Within GGA-PBEsol, the (100) surface of Sr3SiO in Pnma (10.6 Å film) is found to have a γ_surf of 0.63 J/m².
The (100) face of zirconium aluminum silicide ZrAl2Si in No. 139 (3.8 Å slab) was studied in r2SCAN meta-GGA, where its γ_surf equals 1.77 J/m².
Within vdW-DF-cx, the (10-11) surface of Ti4C in R-3m (5.1 Å film) (remark: doubtful: it includes the strain energy of another functional's geometry) is found to have a γ_surf of 2.42 J/m².
Within HSE06 hybrid DFT, the (010) face of manganese zirconium tungsten oxide Mn2ZrWO8 in No. 65 (3.5 Å slab) (remark: not the ground state) is found to have a γ_surf of 0.42 J/m².
wurtzite CdSe (10-10) (7.5 Å slab) was studied in PET-OMat-S+D3(BJ) (machine-learned potential), where its γ_surf equals 0.40 J/m².
Within HSE12s, the (11-20) surface of Ti2Ni3Si4 in P-3m1 (3.8 Å film) (remark: doubtful: it includes the strain energy of another functional's geometry) is found to have a γ_surf of 1.77 J/m².
Within r2SCAN meta-GGA, the (010) face of barium silver bismuth telluride BaAgBiTe3 in No. 11 (9.0 Å slab) is found to have a γ_surf of 0.38 J/m².
The (010) face of iridium telluride IrTe5 in No. 12 (4.1 Å slab) was studied in GGA-PBEsol, where its γ_surf equals 0.43 J/m².
The (001) surface of Y2GeAs in Cmcm (6.0 Å film) was studied in PET-OMAD-S (machine-learned potential), where its γ_surf equals 1.27 J/m².
Within HSE06 hybrid DFT, quaternary Heusler MnRhCoSn (110) (8.6 Å slab) (remark: doubtful: it includes the strain energy of another functional's geometry) is found to have a γ_surf of 1.57 J/m².
intermetallic Ni2Ag2In5Bi (11-20) in No. 156 (4.5 Å slab) was studied in DFT-LDA (remark: doubtful: it includes the strain energy of another functional's geometry), where its γ_surf equals 0.74 J/m².
Within r²SCAN+SOC, intermetallic HfPtPd2 (001) in No. 63 (6.9 Å slab) (remark: doubtful: it includes the strain energy of another functional's geometry) is found to have a γ_surf of 1.76 J/m².